Calculated properties

an N dangling bond (backed by two Si) near the interface of Si3N4 on the polar faces of GaN, 2.7 Å into the amorphous Si3N4 from interface 1, the Ga face, (0001), of GaN against Si3N4 by r2SCAN (remark: one site in one model; the glass itself may hold the carrier; the carrier is trapped on other atoms nearby; the same calculation in HSE06 missed its lab check) → thermodynamic charge transition level ε(0/-1) referenced to the GaN valence band maximum 0.75 eV